With r2SCAN+rVV10, we obtain for a (0001)-oriented surface of Ca2PdZn (R3m) a surface energy of 0.38 J m⁻². Calculations on the (-111) surface of Bi8In3Nb4MoO28 (P1) with r²SCAN (remark: perhaps lowered by a distortion) yield a surface energy of 0.73 J m⁻². Calculations on a (100)-oriented surface of Rh3SnB (Pm-3m) with r²SCAN yield a surface energy of 1.53 J m⁻². With r²SCAN, we obtain for a (0001)-oriented surface of Mg15Al (P-6m2) a surface energy of 0.59 J m⁻². With r²SCAN, we obtain for a (1-11)-oriented surface of Lu11Y12TaO26(O2)11 (P1) a surface energy of 1.10 J m⁻². With r²SCAN, we obtain for a (111)-oriented surface of Gd24InGa7O48 (Cm) (remark: may be polar) a surface energy of 1.31 J m⁻². With r²SCAN, we obtain for a (10-12)-oriented surface of Mo2Fe3Si (P63/mmc) a surface energy of 2.99 J m⁻². With r²SCAN, we obtain for a (103)-oriented surface of TiPd2 (I4/mmm) a surface energy of 1.87 J m⁻².